crystal & case & theory & remark & result \\
\hline
amorphous multicomponent oxide with In, Ga and Zn cations in a mole ratio of 1:3:6 & O atom (neighbours Ga at 1.86 Å (which has 5 O), Zn at 1.87 Å (4 O), Zn at 1.91 Å (4 O); 2.98 Å from the defect) at an O vacancy (charge +2; the missing O was bonded to 1 Ga and 3 Zn; nearest metals Zn at 1.7 Å, Ga at 2.3 Å, Ga at 2.6 Å, Zn at 2.8 Å and Zn at 2.8 Å) & HSE06 on r2SCAN geometries & such values missed their lab check; a learned potential made the glass; includes a lasting rearrangement of the glass & ¹⁷O quadrupole coupling constant (C_Q) 5.47 MHz; quadrupolar asymmetry parameter η$_{Q}$ 0.50 \\
a-In-Ga-O (cation ratio In:Ga = 1:1) & O atom (bonded to 2 In and 1 Ga; 3.90 Å from the defect) at an O vacancy (charge +2; the missing O was bonded to 1 In and 2 Ga; nearest metals Ga at 2.1 Å, In at 2.3 Å, Ga at 2.4 Å, Ga at 3.0 Å and In at 3.5 Å) & HSE06 on r2SCAN geometries & such values missed their lab check; a learned potential made the glass & ¹⁷O quadrupole coupling constant (C_Q) 5.43 MHz \\
amorphous multicomponent oxide with In, Ga and Zn cations in a mole ratio of 1:2:1 & O atom (bonded to 1 In and 2 Zn; 2.15 Å from the defect) at interstitial H (charge +1; as a hydroxyl; nearest metals Ga at 2.5 Å, In at 2.7 Å, In at 3.0 Å, Zn at 3.0 Å and Ga at 3.1 Å) & HSE06 on r2SCAN geometries & such values missed their lab check; a learned potential made the glass & ¹⁷O quadrupole coupling constant (C_Q) 4.96 MHz \\
a-Ga-Zn-O (cation ratio Ga:Zn = 5:1) & O atom (bonded to 3 Ga; 2.82 Å from the defect) at an O vacancy holding one H (charge -1; as H on metal; the missing O was bonded to 3 Ga; nearest metals Ga at 1.6 Å, Ga at 1.7 Å, Ga at 2.1 Å, Ga at 3.2 Å and Ga at 3.6 Å) & LAK on r2SCAN geometries & such values missed their lab check; a learned potential made the glass; metals trap two of the electrons & ¹⁷O quadrupole coupling constant (C_Q) 5.79 MHz \\
amorphous multicomponent oxide with In, Ga and Zn cations in a mole ratio of 2:1:2 & O atom (bonded to 1 In and 2 Zn at 1.94 to 2.07 Å), defect-free, quenched sample 5 & HSE06 on r2SCAN geometries & such values missed their lab check; a learned potential made the glass & ¹⁷O quadrupole coupling constant (C_Q) -2.17 MHz \\
a-In-Zn-O (cation ratio In:Zn = 2:1) & O atom (bonded to 2 In and 2 Zn; 3.13 Å from the defect) at an O vacancy holding two H (charge 0; as two H on metals; the missing O was bonded to 4 In; nearest metals In at 1.9 Å, In at 2.1 Å, In at 2.4 Å, In at 2.6 Å and In at 3.4 Å) & HSE06 on r2SCAN geometries & such values missed their lab check; a learned potential made the glass & ¹⁷O quadrupole coupling constant (C_Q) 2.38 MHz \\
a-In-Ga-O (cation ratio In:Ga = 2:1) & O atom (bonded to 4 In; to 3 In and 1 Ga without the defect; 2.27 Å from the defect) at an O vacancy (charge +2; the missing O was bonded to 4 In; nearest metals In at 1.8 Å, In at 2.3 Å, In at 2.5 Å, In at 2.8 Å and Ga at 3.5 Å) & HSE06 on r2SCAN geometries & such values missed their lab check; a learned potential made the glass; includes a lasting rearrangement of the glass & ¹⁷O quadrupole coupling constant (C_Q) 5.38 MHz \\
amorphous In2O3 & O atom (bonded to 4 In; 3.07 Å from the defect) at an O vacancy with one H 3.3 Å away (charge -1; as H on metal; the missing O was bonded to 3 In; the metals nearest to the vacant site are In at 1.4 Å, In at 1.9 Å, In at 2.3 Å, In at 3.1 Å and In at 3.8 Å) & DFT-r2SCAN & such values missed their lab check; a learned potential made the glass; metals trap two of the electrons, and in HSE06 such forms are almost never as stable as charge +1 & ¹⁷O quadrupole coupling constant (C_Q) 2.88 MHz; quadrupolar asymmetry parameter η$_{Q}$ 0.05 \\
amorphous multicomponent oxide with In, Ga and Zn cations in a mole ratio of 1:4:1 & O atom (bonded to 2 In, 1 Ga and 1 Zn at 1.93 to 2.36 Å), defect-free, quenched sample 3 & DFT-r2SCAN & such values missed their lab check; a learned potential made the glass & ¹⁷O quadrupole coupling constant (C_Q) 4.07 MHz; quadrupolar asymmetry parameter η$_{Q}$ 0.40 \\
amorphous In-Ga-Zn oxide (In:Ga:Zn = 3:2:1) & O atom (bonded to 2 In and 2 Ga; 3.06 Å from the defect) at interstitial H (charge +1; as a hydroxyl; nearest metals Ga at 2.4 Å, In at 2.6 Å, Ga at 2.7 Å, Ga at 3.1 Å and Ga at 3.2 Å) & LAK on r2SCAN geometries & such values missed their lab check; a learned potential made the glass; includes a lasting rearrangement of the glass & ¹⁷O quadrupole coupling constant (C_Q) 2.32 MHz \\
a-In-Ga-O (cation ratio In:Ga = 1:5) & O atom (bonded to 3 Ga; 3.16 Å from the defect) at an O vacancy holding one H (charge +1; as H on metal; the missing O was bonded to 3 Ga; nearest metals Ga at 2.0 Å, Ga at 2.1 Å, Ga at 2.2 Å, In at 3.5 Å and In at 3.7 Å) & LAK on r2SCAN geometries & such values missed their lab check; a learned potential made the glass & ¹⁷O quadrupole coupling constant (C_Q) 5.19 MHz \\
a-InGaZnO$_{4}$ (cooling rate 3 K/ps) & O atom (bonded to 1 In and 2 Ga; 3.18 Å from the defect) at an O vacancy (charge 0; the missing O was bonded to 2 In and 1 Ga; nearest metals In at 1.4 Å, In at 2.3 Å, Ga at 2.4 Å, In at 3.1 Å and Zn at 3.2 Å) & LAK on r2SCAN geometries & such values missed their lab check; a learned potential made the glass & ¹⁷O quadrupole coupling constant (C_Q) 4.44 MHz \\
amorphous Ga-Zn oxide (Ga:Zn = 1:2) & O atom (bonded to 2 Ga and 1 Zn at 1.81 to 2.08 Å), defect-free, quenched sample 7 & HSE06 on r2SCAN geometries & such values missed their lab check; a learned potential made the glass; the sign means little, as η is near 1 & ¹⁷O quadrupole coupling constant (C_Q) -5.05 MHz \\
amorphous In-Ga oxide (In:Ga = 1:2) & O atom (bonded to 3 In and 1 Ga; 3.76 Å from the defect) at an O vacancy (charge +2; the missing O was bonded to 1 In and 2 Ga; nearest metals In at 2.1 Å, Ga at 2.2 Å, Ga at 2.4 Å, Ga at 3.0 Å and Ga at 3.7 Å) & LAK on r2SCAN geometries & such values missed their lab check; a learned potential made the glass; includes a lasting rearrangement of the glass & ¹⁷O quadrupole coupling constant (C_Q) 1.93 MHz \\
a-In-Zn-O (cation ratio In:Zn = 1:2) & O atom (bonded to 1 In and 2 Zn; 3.14 Å from the defect) at an O vacancy (charge 0; the missing O was bonded to 1 In and 2 Zn; nearest metals Zn at 1.6 Å, Zn at 1.6 Å, In at 1.9 Å, Zn at 3.3 Å and Zn at 3.4 Å) & DFT-r2SCAN & such values missed their lab check; a learned potential made the glass & ¹⁷O quadrupole coupling constant (C_Q) 5.47 MHz; quadrupolar asymmetry parameter η$_{Q}$ 0.28 \\
a-Ga-Zn-O (cation ratio Ga:Zn = 2:1) & O atom (bonded to 3 Ga at 1.82 to 1.99 Å), defect-free, quenched sample 3 & HSE06 on r2SCAN geometries & such values missed their lab check; a learned potential made the glass & ¹⁷O quadrupole coupling constant (C_Q) 5.72 MHz \\
amorphous multicomponent oxide with In, Ga and Zn cations in a mole ratio of 2:3:1 & O atom (bonded to 1 In, 2 Ga and 1 Zn; 3.39 Å from the defect) at an O vacancy holding one H (charge +1; as H on metal; the missing O was bonded to 1 In, 1 Ga and 1 Zn; nearest metals In at 1.7 Å, Zn at 2.1 Å, Ga at 2.4 Å, In at 3.2 Å and In at 3.4 Å) & HSE06 on r2SCAN geometries & such values missed their lab check; a learned potential made the glass; includes a lasting rearrangement of the glass & ¹⁷O quadrupole coupling constant (C_Q) 3.29 MHz \\
amorphous Ga2O3 & O atom (bonded to 3 Ga; 2.76 Å from the defect) (the lower in coupling of 2 such) at an O vacancy holding one H (charge +1; as H on metal; the missing O was bonded to 3 Ga; nearest metals Ga at 1.9 Å, Ga at 2.2 Å, Ga at 2.6 Å, Ga at 2.7 Å and Ga at 2.9 Å) & LAK on r2SCAN geometries & such values missed their lab check; a learned potential made the glass & ¹⁷O quadrupole coupling constant (C_Q) 4.34 MHz \\
a-Ga-Zn-O (cation ratio Ga:Zn = 1:5) & O atom (bonded to 4 Zn; 2.84 Å from the defect) at an O vacancy with one H 2.8 Å away (charge -1; as H on metal; the missing O was bonded to 1 Ga and 2 Zn; the metals nearest to the vacant site are Zn at 1.5 Å, Ga at 1.6 Å, Zn at 1.9 Å, Zn at 3.2 Å and Zn at 3.5 Å) & DFT-r2SCAN & such values missed their lab check; a learned potential made the glass; metals trap two of the electrons, and in HSE06 such forms are almost never as stable as charge +1; the sign means little, as η is near 1 & ¹⁷O quadrupole coupling constant (C_Q) -2.12 MHz; quadrupolar asymmetry parameter η$_{Q}$ 0.92 \\
amorphous In-Ga-Zn oxide (In:Ga:Zn = 1:3:2) & O atom (bonded to 1 In and 2 Ga; 2.85 Å from the defect) at an O vacancy holding one H (charge +1; as H on metal; the missing O was bonded to 3 Ga; nearest metals Ga at 1.8 Å, Ga at 1.8 Å, Ga at 3.3 Å, Ga at 3.4 Å and Ga at 3.4 Å) & LAK on r2SCAN geometries & such values missed their lab check; a learned potential made the glass & ¹⁷O quadrupole coupling constant (C_Q) 4.50 MHz \\
amorphous multicomponent oxide with In, Ga and Zn cations in a mole ratio of 3:1:1 & O atom (bonded to 1 In, 1 Ga and 2 Zn; to 1 In, 1 Ga and 1 Zn without the defect; 3.51 Å from the defect) at an O vacancy (charge +2; the missing O was bonded to 4 In; nearest metals In at 2.2 Å, In at 2.4 Å, In at 2.5 Å, In at 2.8 Å and Zn at 3.3 Å) & DFT-r2SCAN & such values missed their lab check; a learned potential made the glass; includes a lasting rearrangement of the glass & ¹⁷O quadrupole coupling constant (C_Q) 3.78 MHz; quadrupolar asymmetry parameter η$_{Q}$ 0.89 \\
amorphous In-Ga oxide (In:Ga = 3:1) & O atom (bonded to 3 In and 1 Ga at 1.88 to 2.29 Å), defect-free, quenched sample 5 & DFT-r2SCAN & such values missed their lab check; a learned potential made the glass & ¹⁷O quadrupole coupling constant (C_Q) 1.76 MHz; quadrupolar asymmetry parameter η$_{Q}$ 0.59 \\
amorphous multicomponent oxide with In, Ga and Zn cations in a mole ratio of 2:1:3 & O atom (bonded to 2 In and 1 Zn; 3.75 Å from the defect) at an O vacancy holding one H (charge -1; as H on metal; the missing O was bonded to 2 In and 2 Zn; nearest metals Zn at 1.7 Å, In at 1.8 Å, Zn at 2.0 Å, In at 2.4 Å and In at 3.5 Å) & DFT-r2SCAN & such values missed their lab check; a learned potential made the glass; it may ionize in a larger cell; metals trap two of the electrons, and in HSE06 such forms are almost never as stable as charge +1 & ¹⁷O quadrupole coupling constant (C_Q) -4.91 MHz; quadrupolar asymmetry parameter η$_{Q}$ 0.77 \\
a-Ga-Zn-O (cation ratio Ga:Zn = 1:1) & O atom (bonded to 2 Ga and 1 Zn; to 2 Ga and 2 Zn without the defect; 3.11 Å from the defect) at interstitial H (charge +1; as a hydroxyl; nearest metals Ga at 2.4 Å, Zn at 2.6 Å, Zn at 2.9 Å, Ga at 3.2 Å and Zn at 3.2 Å) & LAK on r2SCAN geometries & such values missed their lab check; a learned potential made the glass; includes a lasting rearrangement of the glass & ¹⁷O quadrupole coupling constant (C_Q) 4.31 MHz \\
amorphous In-Zn oxide (In:Zn = 5:1) & O atom (bonded to 4 In; to 3 In without the defect; 2.89 Å from the defect) at interstitial H (charge -1; as H on metal; nearest metals Zn at 1.8 Å, In at 2.0 Å, In at 3.3 Å, In at 3.3 Å and In at 3.4 Å) & HSE06 on r2SCAN geometries & such values missed their lab check; a learned potential made the glass; usually not the lowest form at this charge & ¹⁷O quadrupole coupling constant (C_Q) 3.32 MHz \\
a-In-Zn-O (cation ratio In:Zn = 1:5) & O atom (bonded to 4 Zn; 3.76 Å from the defect) at interstitial H (charge +1; as a hydroxyl; nearest metals Zn at 2.3 Å, Zn at 2.4 Å, Zn at 2.6 Å, Zn at 2.7 Å and Zn at 2.8 Å) & LAK on r2SCAN geometries & such values missed their lab check; a learned potential made the glass; includes a lasting rearrangement of the glass & ¹⁷O quadrupole coupling constant (C_Q) -2.01 MHz \\